First-principles data

We ran r2SCAN+U and HSE06 on Fe4O5 (Cmcm, no. 63) and found that its highest polar LO phonon frequency is 627 1/cm.
When CaSc2S4 (Pnma, no. 62) is calculated with r2SCAN, the highest polar LO phonon frequency is 418 1/cm.
When W3Se2S4 (P3m1) is calculated with r2SCAN and r2SCAN+rVV10, the highest polar LO phonon frequency is 435 1/cm.
We ran r2SCAN on K3GaO3 (C2/m, no. 12) and found that its highest polar LO phonon frequency is 670 1/cm.
When Tb2O2S (P-3m1, no. 164) is calculated with r2SCAN, the highest polar LO phonon frequency is 557 1/cm.
We ran r2SCAN+rVV10 and HSE06 on C6H8CoO4 (C2/c, no. 15) and found that its highest polar LO phonon frequency is 3107 1/cm.
We ran PBEsol+U on SrCu2O3 (Cmmm, no. 65) and found that its highest polar LO phonon frequency is 655 1/cm.
When NbIrSe4 (Cm, no. 8) is calculated with r2SCAN and r2SCAN+rVV10, the highest polar LO phonon frequency is 325 1/cm.
We ran r2SCAN and r2SCAN+rVV10 on BaHgGeSe4 (Ama2, no. 40) and found that its highest polar LO phonon frequency is 306 1/cm.
We ran r2SCAN on Rb3In(IO3)6 (P-1, no. 2) and found that its highest polar LO phonon frequency is 829 1/cm.
We ran r2SCAN on LaAuOSe (Cmme, no. 67) and found that its highest polar LO phonon frequency is 514 1/cm.
When Ba2US6 (P4_2/nmc, no. 137) is calculated with r2SCAN+rVV10 and HSE06, the highest polar LO phonon frequency is 507 1/cm.
When ZrW2O8 (Pmn21) is calculated with r2SCAN, the highest polar LO phonon frequency is 1037 1/cm.
We ran r2SCAN and r2SCAN+rVV10 on BaGa2Se2S2 (Cccm) and found that its highest polar LO phonon frequency is 366 1/cm.
When ordered Bi2Te1.5Se1.5 (R3m, no. 160) is calculated with r2SCAN and r2SCAN+rVV10, the highest polar LO phonon frequency is 166 1/cm.
When La5Gd3O12 (P1, no. 1) is calculated with r2SCAN and HSE06, the highest polar LO phonon frequency is 571 1/cm.